the aqueous cleavage of the Zr-N bond of Zr(OH)3-NHZr(OH)3 (a cluster model of the oxidised surface of a nitride of Zr) by HF2⁻, 3 further explicit waters, etchant at 1 mol/L, a path on which the metal first binds the new group; r2SCAN-D4/SMD//B3LYP-D4 (remark: this method missed its lab check; includes the metal's uptake of water; the metal may hold too few waters; forms with a further bridge, which can be much lower, were left out); Gibbs energy of the reactant complex relative to the separated reactants (25 °C): -132.5 kJ/mol; Gibbs energy of the first transition state relative to the separated reactants (Zr-F forms, 25 °C): -114.3 kJ/mol; Gibbs energy of the first intermediate relative to the separated reactants (with the bond whole and a new group other than water on the metal, 25 °C): -171.6 kJ/mol; Gibbs energy of the second transition state relative to the separated reactants (Zr-F forms, 25 °C): -152.5 kJ/mol; Gibbs energy of the second intermediate relative to the separated reactants (with the bond whole and a new group other than water on the metal, 25 °C): -209.5 kJ/mol; Gibbs energy of the third transition state relative to the separated reactants (Zr-N breaks, 25 °C): -148.0 kJ/mol
rupture of the Si–N bond of Si(NH2)2(OH)-N(SiH3)2 (a molecular model of silicon nitride) by the HF2⁻ anion together with the NH4⁺ cation in water, 3 further explicit waters, etchant at 1 mol/L, its parts already together, associative path; LC-ωPBE-D3(BJ)/SMD//B3LYP-D4 (remark: this method missed its lab check); Gibbs energy of the reactant complex relative to the separated reactants (25 °C): 1.3 kJ/mol; Gibbs energy of the first transition state relative to the separated reactants (Si-F forms, 25 °C): 30.2 kJ/mol; Gibbs energy of the first intermediate relative to the separated reactants (adduct, 25 °C): -21.8 kJ/mol; Gibbs energy of the second transition state relative to the separated reactants (2 H transfers, 25 °C): 20.7 kJ/mol; Gibbs energy of the second intermediate relative to the separated reactants (adduct, 25 °C): -23.8 kJ/mol; Gibbs energy of the third transition state relative to the separated reactants (Si-F forms, 25 °C): 18.0 kJ/mol
the aqueous cleavage of the Al-Sb bond of AlCl2(H2O)-SbH2 (a cluster model of AlSb) by HBr, 3 further explicit waters, etchant at 1 mol/L, its parts already together, direct path with no adduct; LC-ωPBE-D3(BJ)/SMD//B3LYP-D4 (remark: this method missed its lab check; includes the metal's uptake of water; the metal may hold too few waters); Gibbs energy of the reactant complex relative to the separated reactants (25 °C): 11.2 kJ/mol; Gibbs energy of the first transition state relative to the separated reactants (H transfer, 25 °C): 34.3 kJ/mol; Gibbs energy of the intermediate relative to the separated reactants (with the bond whole and no new group other than water on the metal, 25 °C): -62.2 kJ/mol; Gibbs energy of the second transition state relative to the separated reactants (Al-Br forms and Al-Sb breaks, 25 °C): -14.6 kJ/mol; Gibbs energy of the product complex relative to the separated reactants (25 °C): -70.0 kJ/mol
neutral aqueous hydrolysis of GaCl2(H2O)–OGa(OH)2(H2O) (a cluster mimicking Ga2O3) at the Ga–O bond, 3 further explicit waters, in pure water, hydrolysis; LC-ωPBE-D3(BJ)/SMD//B3LYP-D4 (remark: this method missed its lab check; includes the metal's uptake of water; the metal may hold too few waters; forms with a further bridge, which can be much lower, were left out); Gibbs energy of the reactant complex relative to the separated reactants (25 °C): -7.2 kJ/mol; Gibbs energy of the transition state relative to the separated reactants (Ga-O breaks, 25 °C): 29.0 kJ/mol; Gibbs energy of the product complex relative to the separated reactants (25 °C): 0.3 kJ/mol
Ta–O bond cleavage in TaO(OH)2-OTaO(OH)2 (a cluster model of Ta2O5) by H3PO4 in aqueous solution, 6 further explicit waters, etchant at 1 mol/L, a path on which the metal first binds the new group; ωB97M-V/SMD//B3LYP-D4 (remark: this method missed its lab check; includes the metal's uptake of water; the metal may hold too few waters; forms with a further bridge, which can be much lower, were left out); Gibbs energy of the reactant complex relative to the separated reactants (25 °C): -121.7 kJ/mol; Gibbs energy of the first transition state relative to the separated reactants (Ta-O forms, 25 °C): -81.8 kJ/mol; Gibbs energy of the first intermediate relative to the separated reactants (with the bond whole and a new group other than water on the metal, 25 °C): -143.9 kJ/mol; Gibbs energy of the second intermediate relative to the separated reactants (with the bond whole and a new group other than water on the metal, 25 °C): -112.6 kJ/mol; Gibbs energy of the third intermediate relative to the separated reactants (with the bond whole and a new group other than water on the metal, 25 °C): -85.5 kJ/mol; Gibbs energy of the fourth transition state relative to the separated reactants (Ta-O breaks, 25 °C): -77.2 kJ/mol
scission of the Si-N bond of Si(NH2)(OH)2-NHSiH3 (a Si3N4 model cluster) by H2F3⁻ in aqueous solution, 3 further explicit waters, etchant at 1 mol/L, associative path; ωB97M-V/SMD//B3LYP-D4 (remark: this method missed its lab check); Gibbs energy of the reactant complex relative to the separated reactants (25 °C): -0.5 kJ/mol; Gibbs energy of the first transition state relative to the separated reactants (Si-F forms, 25 °C): 8.7 kJ/mol; Gibbs energy of the first intermediate relative to the separated reactants (adduct, 25 °C): -44.2 kJ/mol; Gibbs energy of the second transition state relative to the separated reactants (H transfer, 25 °C): -3.5 kJ/mol; Gibbs energy of the second intermediate relative to the separated reactants (adduct, 25 °C): -34.7 kJ/mol; Gibbs energy of the third transition state relative to the separated reactants (Si-N breaks, 25 °C): -5.5 kJ/mol
oxidative attack of aqueous HO2⁻ on the Si–Ge bond of the Si(GeH3)(OH)2–GeH3 cluster model of SiGe, 6 further explicit waters, etchant at 1 mol/L, multistep oxidation; PBE0-D3(BJ)/SMD//B3LYP-D4 (remark: this method missed its lab check); Gibbs energy of the reactant complex relative to the separated reactants (25 °C): -20.0 kJ/mol; Gibbs energy of the first transition state relative to the separated reactants (Si-O forms, 25 °C): 27.4 kJ/mol; Gibbs energy of the intermediate relative to the separated reactants (adduct, 25 °C): 1.4 kJ/mol; Gibbs energy of the second transition state relative to the separated reactants (Ge-O forms, Si-Ge breaks, O-O breaks and H transfer, 25 °C): 11.3 kJ/mol; Gibbs energy of the product complex relative to the separated reactants (25 °C): -453.9 kJ/mol
aqueous-phase reaction Si(OH)3-Si(OH)3 + HF2⁻ (Si–Si cleavage, Si cluster model), 3 further explicit waters, etchant at 1 mol/L, associative path; ωB97M-V/C-PCM//B3LYP-D4 (remark: this method missed its lab check); Gibbs energy of the reactant complex relative to the separated reactants (25 °C): 13.2 kJ/mol; Gibbs energy of the first transition state relative to the separated reactants (Si-F forms, 25 °C): 30.1 kJ/mol; Gibbs energy of the first intermediate relative to the separated reactants (adduct, 25 °C): 17.0 kJ/mol; Gibbs energy of the second transition state relative to the separated reactants (Si-Si breaks, 25 °C): 63.2 kJ/mol; Gibbs energy of the second intermediate relative to the separated reactants (with the bond broken and a new group on the center, 25 °C): 25.1 kJ/mol; Gibbs energy of the third transition state relative to the separated reactants (H transfer, 25 °C): 32.9 kJ/mol
H2F3⁻ attack on the phosphosilicate glass (PSG) model cluster Si(OH)3-OPO(OH)2 in water with rupture of the Si–O bond, 3 further explicit waters, etchant at 1 mol/L, associative path; ωB97M-V/SMD//B3LYP-D4 (remark: this method missed its lab check); Gibbs energy of the reactant complex relative to the separated reactants (25 °C): -23.2 kJ/mol; Gibbs energy of the first transition state relative to the separated reactants (Si-F forms and 4 H transfers, 25 °C): 13.9 kJ/mol; Gibbs energy of the first intermediate relative to the separated reactants (adduct, 25 °C): -28.4 kJ/mol; Gibbs energy of the second transition state relative to the separated reactants (2 H transfers, 25 °C): 7.6 kJ/mol; Gibbs energy of the second intermediate relative to the separated reactants (adduct, 25 °C): -27.8 kJ/mol; Gibbs energy of the third transition state relative to the separated reactants (Si-O breaks and H transfer, 25 °C): -14.4 kJ/mol
the aqueous cleavage of the In-P bond of In(OH)2(H2O)-PH2 (a cluster model of InP) by OH⁻, 4 further explicit waters, etchant at 1 mol/L, hydrolysis; r2SCAN-D4/SMD//B3LYP-D4 (remark: this method missed its lab check; includes the metal's uptake of water; the metal may hold too few waters); Gibbs energy of the reactant complex relative to the separated reactants (25 °C): -46.0 kJ/mol; Gibbs energy of the first transition state relative to the separated reactants (In-P breaks, 25 °C): 51.8 kJ/mol; Gibbs energy of the intermediate relative to the separated reactants (with the bond broken and no new group other than water on the metal, 25 °C): 41.8 kJ/mol; Gibbs energy of the second transition state relative to the separated reactants (H transfer, 25 °C): 40.5 kJ/mol; Gibbs energy of the product complex relative to the separated reactants (25 °C): -9.1 kJ/mol
HO2⁻ cleavage of the Si–N bond in SiH(OH)2–NHSiH3 (Si3N4 cluster model) in aqueous solution, without O–O bond scission, 3 further explicit waters, etchant at 1 mol/L, associative path; PBE0-D3(BJ)/SMD//B3LYP-D4 (remark: this method missed its lab check); Gibbs energy of the reactant complex relative to the separated reactants (25 °C): -16.6 kJ/mol; Gibbs energy of the first transition state relative to the separated reactants (Si-O forms, 25 °C): 23.3 kJ/mol; Gibbs energy of the first intermediate relative to the separated reactants (adduct, 25 °C): 11.8 kJ/mol; Gibbs energy of the second transition state relative to the separated reactants (H transfer, 25 °C): 18.2 kJ/mol; Gibbs energy of the second intermediate relative to the separated reactants (adduct, 25 °C): 13.2 kJ/mol; Gibbs energy of the third transition state relative to the separated reactants (Si-N breaks, 25 °C): 14.9 kJ/mol
silicon nitride wet-etch step in which H2O cleaves the Si-N bond of the model cluster SiF3-NHSiH3 in aqueous solution, 2 further explicit waters, in pure water, associative path; r2SCAN-D4/SMD//B3LYP-D4 (remark: this method missed its lab check); Gibbs energy of the reactant complex relative to the separated reactants (25 °C): 17.0 kJ/mol; Gibbs energy of the first transition state relative to the separated reactants (Si-O forms, 25 °C): 21.5 kJ/mol; Gibbs energy of the first intermediate relative to the separated reactants (adduct, 25 °C): -0.2 kJ/mol; Gibbs energy of the second transition state relative to the separated reactants (Si-O forms, 25 °C): 37.4 kJ/mol; Gibbs energy of the second intermediate relative to the separated reactants (adduct, 25 °C): 36.8 kJ/mol; Gibbs energy of the third transition state relative to the separated reactants (Si-O breaks and H transfer, 25 °C): 36.3 kJ/mol
aqueous cleavage of the Si-O bond of Si(C2H5)(CH3)2-OSiH3 (a cluster model of a silylated oxide or low-k film) by water, 3 further explicit waters, in pure water, direct path with no adduct; PBE0-D3(BJ)/SMD//B3LYP-D4 (remark: this method missed its lab check); Gibbs energy of the reactant complex relative to the separated reactants (25 °C): 18.3 kJ/mol; Gibbs energy of the transition state relative to the separated reactants (Si-O forms and Si-O breaks, 25 °C): 136.7 kJ/mol; Gibbs energy of the product complex relative to the separated reactants (25 °C): 24.8 kJ/mol
the aqueous cleavage of the Mo-O bond of MoO2(OH)-OMoO2OH (a cluster model of MoO3) by H3PO4, 2 further explicit waters, etchant at 1 mol/L, a path on which the metal first binds the new group; r2SCAN-D4/SMD//B3LYP-D4 (remark: this method missed its lab check; includes the metal's uptake of water; the metal may hold too few waters; forms with a further bridge, which can be much lower, were left out); Gibbs energy of the reactant complex relative to the separated reactants (25 °C): -7.1 kJ/mol; Gibbs energy of the first transition state relative to the separated reactants (Mo-O forms and H transfer, 25 °C): 14.2 kJ/mol; Gibbs energy of the first intermediate relative to the separated reactants (with the bond whole and a new group other than water on the metal, 25 °C): -24.2 kJ/mol; Gibbs energy of the second transition state relative to the separated reactants (H transfer, 25 °C): 0.6 kJ/mol; Gibbs energy of the second intermediate relative to the separated reactants (with the bond whole and a new group other than water on the metal, 25 °C): 1.2 kJ/mol; Gibbs energy of the third transition state relative to the separated reactants (Mo-O breaks, 25 °C): 6.1 kJ/mol
acid hydrolysis of the Si-C bond of SiF3-CH2Cl by H3O⁺ in water (cluster model of an as-deposited or plasma-treated low-k film), 3 further explicit waters, etchant at 1 mol/L, associative path; ωB97M-V/SMD//B3LYP-D4 (remark: this method missed its lab check; probably too high, as the hydronium must stay beside the bond); Gibbs energy of the reactant complex relative to the separated reactants (25 °C): 36.7 kJ/mol; Gibbs energy of the first transition state relative to the separated reactants (Si-O forms and H transfer, 25 °C): 83.2 kJ/mol; Gibbs energy of the intermediate relative to the separated reactants (adduct, 25 °C): 64.8 kJ/mol; Gibbs energy of the second transition state relative to the separated reactants (Si-O forms, Si-C breaks and H transfer, 25 °C): 179.8 kJ/mol; Gibbs energy of the product complex relative to the separated reactants (25 °C): -52.6 kJ/mol
the aqueous cleavage of the Si-H bond of Si(SiH3)F2-H (a cluster model of silicon) by HF2⁻ with NH4⁺, 3 further explicit waters, etchant at 1 mol/L, its parts already together, associative path; LC-ωPBE-D3(BJ)/SMD//B3LYP-D4 (remark: this method missed its lab check); Gibbs energy of the reactant complex relative to the separated reactants (25 °C): 25.7 kJ/mol; Gibbs energy of the first intermediate relative to the separated reactants (adduct, 25 °C): -4.3 kJ/mol; Gibbs energy of the second transition state relative to the separated reactants (Si-F forms and H transfer, 25 °C): 32.4 kJ/mol; Gibbs energy of the second intermediate relative to the separated reactants (adduct, 25 °C): 29.8 kJ/mol; Gibbs energy of the third transition state relative to the separated reactants (Si-H breaks and H transfer, 25 °C): 41.1 kJ/mol; Gibbs energy of the product complex relative to the separated reactants (25 °C): -110.3 kJ/mol
Ge-H bond cleavage of cluster Ge(GeH3)3-H (Ge model) by HF2⁻(aq) with NH4⁺(aq), 3 further explicit waters, etchant at 1 mol/L, its parts already together, direct path with no adduct; PBE0-D3(BJ)/SMD//B3LYP-D4 (remark: this method missed its lab check); Gibbs energy of the reactant complex relative to the separated reactants (25 °C): 18.2 kJ/mol; Gibbs energy of the transition state relative to the separated reactants (Ge-F forms, Ge-H breaks and H transfer, 25 °C): 132.7 kJ/mol; Gibbs energy of the product complex relative to the separated reactants (25 °C): 33.5 kJ/mol
Si–N bond cleavage by H3PO4 together with H3O⁺ in the silicon nitride cluster model Si(OH)3-NHSi(OH)3 in aqueous solution, 3 further explicit waters, etchant at 1 mol/L, its parts already together, associative path; PBE0-D3(BJ)/SMD//B3LYP-D4 (remark: this method missed its lab check); Gibbs energy of the reactant complex relative to the separated reactants (25 °C): 5.6 kJ/mol; Gibbs energy of the first transition state relative to the separated reactants (Si-O forms, 25 °C): 42.1 kJ/mol; Gibbs energy of the intermediate relative to the separated reactants (adduct, 25 °C): -1.1 kJ/mol; Gibbs energy of the second transition state relative to the separated reactants (Si-N breaks, 25 °C): 14.9 kJ/mol; Gibbs energy of the product complex relative to the separated reactants (25 °C): -58.9 kJ/mol
silicon nitride wet-etch step in which H2O cleaves the Si-N bond of the model cluster Si(NH2)2(OH)-NHSiH3 in aqueous solution, 2 further explicit waters, in pure water, associative path; ωB97M-V/C-PCM//B3LYP-D4 (remark: this method missed its lab check); Gibbs energy of the reactant complex relative to the separated reactants (25 °C): 14.4 kJ/mol; Gibbs energy of the first transition state relative to the separated reactants (Si-O forms and 2 H transfers, 25 °C): 70.7 kJ/mol; Gibbs energy of the first intermediate relative to the separated reactants (adduct, 25 °C): 2.0 kJ/mol; Gibbs energy of the second transition state relative to the separated reactants (H transfer, 25 °C): 39.6 kJ/mol; Gibbs energy of the second intermediate relative to the separated reactants (adduct, 25 °C): 41.3 kJ/mol; Gibbs energy of the third intermediate relative to the separated reactants (adduct, 25 °C): 31.5 kJ/mol
the aqueous cleavage of the Si-N bond of Si(NH2)3-NH2 (a cluster model of silicon nitride) by HF2⁻, no further explicit waters, etchant at 1 mol/L, associative path; ωB97M-V/SMD//B3LYP-D4 (remark: this method missed its lab check; with so few waters the separated reactants lie too high, so the etchant seems too reactive); Gibbs energy of the reactant complex relative to the separated reactants (25 °C): 19.9 kJ/mol; Gibbs energy of the first transition state relative to the separated reactants (Si-F forms, 25 °C): 67.2 kJ/mol; Gibbs energy of the first intermediate relative to the separated reactants (adduct, 25 °C): 2.0 kJ/mol; Gibbs energy of the second intermediate relative to the separated reactants (adduct, 25 °C): 2.6 kJ/mol; Gibbs energy of the second transition state relative to the separated reactants (Si-N breaks, 25 °C): 24.2 kJ/mol; Gibbs energy of the product complex relative to the separated reactants (25 °C): -42.6 kJ/mol
aqueous scission of the silicon–oxygen bond in SiF3-OSiH3 (a molecular model for SiO2) by H3PO4 in the presence of H3O⁺, 3 further explicit waters, etchant at 1 mol/L, its parts already together, associative path; ωB97M-V/C-PCM//B3LYP-D4 (remark: this method missed its lab check); Gibbs energy of the reactant complex relative to the separated reactants (25 °C): 43.3 kJ/mol; Gibbs energy of the first transition state relative to the separated reactants (Si-O forms, 25 °C): 55.2 kJ/mol; Gibbs energy of the first intermediate relative to the separated reactants (adduct, 25 °C): 41.3 kJ/mol; Gibbs energy of the second transition state relative to the separated reactants (H transfer, 25 °C): 59.6 kJ/mol; Gibbs energy of the second intermediate relative to the separated reactants (adduct, 25 °C): 51.8 kJ/mol; Gibbs energy of the product complex relative to the separated reactants (25 °C): 49.4 kJ/mol
Hf–O bond cleavage in HfF3-OHf(OH)3 (a cluster model of HfO2) by HCl in aqueous solution, 3 further explicit waters, etchant at 1 mol/L, its parts already together, a path on which the metal first binds the new group; PBE0-D3(BJ)/SMD//B3LYP-D4 (remark: this method missed its lab check; includes the metal's uptake of water; the metal may hold too few waters; forms with a further bridge, which can be much lower, were left out); Gibbs energy of the reactant complex relative to the separated reactants (25 °C): -107.8 kJ/mol; Gibbs energy of the first transition state relative to the separated reactants (Hf-Cl forms, 25 °C): -70.5 kJ/mol; Gibbs energy of the intermediate relative to the separated reactants (with the bond whole and a new group other than water on the metal, 25 °C): -124.1 kJ/mol; Gibbs energy of the second transition state relative to the separated reactants (Hf-O breaks, 25 °C): -65.7 kJ/mol; Gibbs energy of the product complex relative to the separated reactants (25 °C): -90.1 kJ/mol
aqueous oxidation of the Si(OH)-Si back bond at a corner site of an H-capped Si10 cluster modelling silicon (111), by H2O2 with HF, 3 further explicit waters, etchant at 1 mol/L, its parts already together, multistep oxidation; ωB97M-V/SMD//B3LYP-D4 (remark: this method missed its lab check); Gibbs energy of the reactant complex relative to the separated reactants (25 °C): 20.7 kJ/mol; Gibbs energy of the first transition state relative to the separated reactants (Si-O forms and 3 H transfers, 25 °C): 98.5 kJ/mol; Gibbs energy of the intermediate relative to the separated reactants (adduct, 25 °C): 88.9 kJ/mol; Gibbs energy of the second transition state relative to the separated reactants (Si-O forms, Si-Si breaks, O-O breaks and 3 H transfers, 25 °C): 103.3 kJ/mol; Gibbs energy of the product complex relative to the separated reactants (25 °C): -485.8 kJ/mol
the aqueous cleavage of the Al-N bond of AlCl2(H2O)-NHAl(OH)2(H2O) (a cluster model of AlN) by F⁻, 3 further explicit waters, etchant at 1 mol/L, a path on which the metal first binds the new group; ωB97M-V/SMD//B3LYP-D4 (remark: this method missed its lab check; includes the metal's uptake of water; the metal may hold too few waters; forms with a further bridge, which can be much lower, were left out); Gibbs energy of the reactant complex relative to the separated reactants (25 °C): -23.1 kJ/mol; Gibbs energy of the first transition state relative to the separated reactants (Al-F forms and 2 H transfers, 25 °C): 14.3 kJ/mol; Gibbs energy of the intermediate relative to the separated reactants (with the bond whole and a new group other than water on the metal, 25 °C): -48.9 kJ/mol; Gibbs energy of the second transition state relative to the separated reactants (Al-N breaks, 25 °C): 9.1 kJ/mol; Gibbs energy of the product complex relative to the separated reactants (25 °C): -72.4 kJ/mol